DFT results

| Formula | Case | Method | Remark | Result |
|---|---|---|---|---|
| β-Si3N4 | defect pair of a B-for-Si substitution and a C-for-N substitution, charge +1, spin 1/2, on the N site with 3 Si at a mean 1.73 Å, about C1 symmetry, nucleus: N with 3 Si at 1.73 to 1.74 Å, 2.77 Å from the atom with the most spin | DD-PBE0 on HSE06 geometries | - | isotropic hyperfine parameter A_iso of ¹⁴N 9.41 MHz; ¹⁴N anisotropic hyperfine constant b (A∥ = a + 2b) 2.34 MHz; quadrupolar coupling constant C_Q for nitrogen-14 -2.21 MHz; integrated spin magnetization in the atom's Voronoi volume 0.042 electrons |
| hexagonal GaN | As-for-N substitution, charge +1, spin 1/2, about C1 symmetry, nucleus: N with 4 Ga at 1.93 to 1.97 Å, 3.2 Å from the atom with the most spin | r2SCAN on HSE06 geometries | in a test radical the isotropic part was over 25% off the all-electron value | isotropic hyperfine parameter A_iso of ¹⁴N 9.84 MHz; ¹⁴N anisotropic hyperfine constant b (A∥ = a + 2b) 4.58 MHz |